First-principles data

| Formula | Space group | System | Method | Result |
|---|---|---|---|---|
| AlIn$_{7}$P$_{8}$ | No. 216 | H interstitial | DD-RSH-CAM | (+1/−1) thermodynamic transition level above the valence band edge 1.27 eV; (+1/−1) thermodynamic transition level below the conduction band edge 0.47 eV |
| skutterudite Co$_{2}$Ge$_{3}$S$_{3}$(11$\bar{2}$0) surface | - | outermost layer Ge$_{2}$S$_{2}$, subsurface Co$_{4}$Ge$_{2}$S$_{2}$, from the bulk band edges | DFT (r2SCAN) | E$_{vac}$ − E$_{CBM}$ 4.1 eV |